Calculated properties

[EV93] CuLaMg in P-62m, no. 189, (10-10) surface, 13.2 Å thick layer: density of states within about 0.2 eV of the Fermi level = 1.091 states/eV per atom
[DFT-LDA] GaIrCaBa in R3m, no. 160, (11-20) surface, 8.6 Å thick layer: density of states within about 0.2 eV of the Fermi level = 0.623 states/eV per atom
[DFT (PBEsol)] Cu2Ni7 in P-31m, no. 162: density of states within about 0.2 eV of the Fermi level = 1.494 states/eV per atom, spin polarisation near the Fermi level = -73.13 %, shear modulus (Hill average) = 94.24 GPa, Young's modulus (Hill average) = 246.8 GPa, elastic constant C11 = 373.0 GPa, elastic constant C12 = 149.8 GPa
[PBEsol+U+SOC] TbNiAl2 in Cmcm: density of states within about 0.2 eV of the Fermi level = 0.497 states/eV per atom, largest spin moment on one atom = 5.931 μB, largest orbital moment on one atom, in size = 1.349 μB
[HSE06 hybrid DFT] La3Te2S in P-3m1, no. 164, (10-10) surface, 11.2 Å thick layer: density of states within about 0.2 eV of the Fermi level = 0.637 states/eV per atom
[DFT (PBEsol)] Y2NBi, (100) slab, approximately 11 Å thick, indexed in the unit cell of the ordered structure: density of states within about 0.2 eV of the Fermi level = 0.148 states/eV per atom
[vdW-DF-C09] Al3PdNb2 in P63/mmc, no. 194, (10-10) surface, 13.5 Å thick layer: density of states within about 0.2 eV of the Fermi level = 0.592 states/eV per atom
[r2SCAN+rVV10] Al4Ag5 in I4/mmm, no. 139, (100) surface, 8.7 Å thick layer: density of states within about 0.2 eV of the Fermi level = 0.299 states/eV per atom
[DFT (PBEsol)] Au5Ta in P-62m, no. 189, (10-10) surface, 12.8 Å thick layer: density of states within about 0.2 eV of the Fermi level = 0.587 states/eV per atom
[r2SCAN+rVV10] Al2CuNi3 in P4/mmm, no. 123: density of states within about 0.2 eV of the Fermi level = 0.491 states/eV per atom
[HSE06 hybrid DFT] NaPoSe2 in I41/amd, (101) surface, 10.7 Å film: density of states within about 0.2 eV of the Fermi level = 0.126 states/eV per atom
[r2SCAN meta-GGA] ZrYAs, (100) slab, approximately 8 Å thick, indexed in the unit cell of the ordered structure: density of states within about 0.2 eV of the Fermi level = 1.100 states/eV per atom
[DFT-LDA] BiYLa in P4/nmm, no. 129, (100) surface, 4.6 Å thick layer: density of states within about 0.2 eV of the Fermi level = 1.705 states/eV per atom
[mBEEF] copper germanide in I4/mmm, no. 139: density of states within about 0.2 eV of the Fermi level = 0.253 states/eV per atom, mean Fermi velocity = 8.822 10⁵ m/s
[optB88-vdW] Pt4Ru5 in I4/mmm, no. 139, (100) surface, 8.1 Å thick layer: density of states within about 0.2 eV of the Fermi level = 1.221 states/eV per atom
[WC] Al3Co2RhHf3, (10-10) slab, approximately 12 Å thick, indexed in the unit cell of the ordered structure: density of states within about 0.2 eV of the Fermi level = 0.750 states/eV per atom